Calculated properties

Crystal  Case  Theory  Remark  Result
bulk GaAs (F-43m) in which 1.56% of the gallium sites are occupied by magnesium (impurity density 3.4×10²⁰ cm⁻³)  neutral dopants on a regular lattice, r2SCAN cell of the dopant-free crystal, SOC off  TASK on r²SCAN geometries  not checked against measurements  energy of the VBM above the Fermi level for the undoped host at the same hole concentration, assuming rigid bands 0.151 eV; Fermi-level density of states N(E_F) for the same number of holes in rigid host bands 3.5e+21 per eV per cm³
bulk SiGe (F-43m) in which 1.56% of the silicon sites are occupied by gallium (impurity density 3.7×10²⁰ cm⁻³)  ordered-alloy model without spin-orbit coupling, periodic arrangement of neutral dopant atoms, undoped bulk r2SCAN cell dimensions  r2SCAN  not checked against measurements  energy of the VBM above the Fermi level for the undoped host at the same hole concentration, assuming rigid bands 0.190 eV; Fermi-level density of states N(E_F) for the same number of holes in rigid host bands 3e+21 per eV per cm³
Al-doped 4H-SiC (P6₃mc, 0.781% of Si sites substituted, 3.8×10²⁰ cm⁻³)  periodically repeated neutral dopants, h site coordinated by 4 C, r2SCAN lattice constants of the pristine host, site symmetry 3m, no SOC  TASK on r²SCAN geometries  not checked against measurements; another form is close in energy, and other methods may prefer it  E_V − E_F 0.073 eV; E_CBM − E_F 2.988 eV
As-doped 2H-MoS2 (P63/mmc) with 2.08% of S sites substituted (7.7×10²⁰ cm⁻³)  bulk layered material, ordered neutral dopants, lattice constants fixed at pristine r2SCAN+rVV10 values, SOC neglected  LAK on r²SCAN+rVV10 geometries  not checked against measurements  energy of the VBM above the Fermi level for the undoped host at the same hole concentration, assuming rigid bands 0.386 eV; Fermi-level density of states N(E_F) for the same number of holes in rigid host bands 3.3e+21 per eV per cm³
bulk InAs (F-43m) in which 3.7% of the arsenic sites are occupied by carbon (impurity density 6.6×10²⁰ cm⁻³)  non-SOC calculation, ordered array of charge-neutral dopants, undoped r2SCAN+rVV10 cell parameters  r2SCAN  not checked against measurements  E_V − E_F 0.190 eV; E_CBM − E_F 0.212 eV
bulk GaAs (F-43m) in which 3.7% of the arsenic sites are occupied by carbon (impurity density 8.1×10²⁰ cm⁻³)  neutral dopants on a regular lattice, r2SCAN cell of the dopant-free crystal, SOC off  r2SCAN  not checked against measurements  E_V − E_F 0.236 eV; E_CBM − E_F 0.931 eV
Nb-doped 2H-MoSe2 (P63/mmc) with 3.12% of Mo sites substituted (5.0×10²⁰ cm⁻³)  bulk layered material, ordered neutral dopants, lattice constants fixed at pristine r2SCAN+rVV10 values, SOC neglected  r²SCAN on r²SCAN+rVV10 geometries  not checked against measurements; the sampled k-points may miss some valleys  depth of the Fermi level below the VBM (pristine host, same hole density, compensating jellium) 0.239 eV
As-doped 2H-WSe2 (P63/mmc, 6.25% of Se sites substituted, 2.0×10²¹ cm⁻³)  bulk layered material, ordered neutral dopants, lattice constants fixed at pristine r2SCAN+rVV10 values, SOC neglected  HSE06 on r²SCAN+rVV10 geometries  not checked against measurements; the sampled k-points may miss some valleys  depth of the Fermi level below the VBM (pristine host, same hole density, compensating jellium) 0.478 eV